r2SCAN+U gives Rh₂TeO₆ (Pnnm) a modulus of rigidity of 108 GPa and an elastic modulus of 276 GPa. r2SCAN+rVV10 gives RbBiO₂ (C2/c) a modulus of rigidity of 17 GPa and an elastic modulus of 44 GPa. r2SCAN+rVV10 gives Bi₄InSe₇ (R-3m) a modulus of rigidity of 19 GPa and an elastic modulus of 48 GPa. r2SCAN+U predicts that Li₂BaMnV₂O₈ (P-3) has a modulus of rigidity of 44 GPa and an elastic modulus of 112 GPa.